Calculated properties

| Crystal | Space group | Functional | V$_{zz}$ at the In nucleus [×10²¹ V/m²] | (V$_{xx}$ − V$_{yy}$)/V$_{zz}$ at the In site | Unsigned quadrupole coupling constant (QCC) of In [MHz] | Highest NQR transition frequency for In [MHz] | V$_{zz}$ at the B nucleus [×10²¹ V/m²] | (V$_{xx}$ − V$_{yy}$)/V$_{zz}$ at the B site |
|---|---|---|---|---|---|---|---|---|
| InBS$_{2}$ | #166 | r²SCAN | -6.42 | 0.62 | 120 | 19.3 | 0.51 | 0.51 |